Simulation summary

1. AgCuSn2 (P3m1): GGA-PBEsol formation energy 0.0 eV per atom
2. InN2Sc (I4_1/amd): PET-MAD-S 1.6+D3(BJ) (machine-learned potential) formation energy -1.1 eV per atom